Simulation summary

optB88-vdW//rev-vdW-DF2 gives COOH on EtCp-precovered Ru(0001) (1.3 EtCp/nm²) (surface cell area 1.59 nm²) (remark: the same calculation in rev-vdW-DF2 missed its lab check on clean surfaces; the clean surface's cell may differ in width) a ΔΔE_ads vs. clean surface (positive = weaker binding) of -0.16 eV. RPBE//rev-vdW-DF2 predicts that MoOCl<sub>4</sub> on Mo(110) with 5.3 preadsorbed Cl atoms per nm² (surface cell area 1.12 nm²) (remark: the same calculation in rev-vdW-DF2 missed its lab check on clean surfaces; the layer rearranges into a higher form than its reference, and a lower one may exist; it may split as it lands; an adsorbed state may be short-lived) has a ΔΔE_ads vs. clean surface (positive = weaker binding) of 1.97 eV.